DFT results

At the DFT-r2SCAN level, triclinic Pt₁₈Sn₁₂Sb₂₄Cl (space group P1, No. 1) (no spin) shows a ΔH_f of -0.47 eV/atom.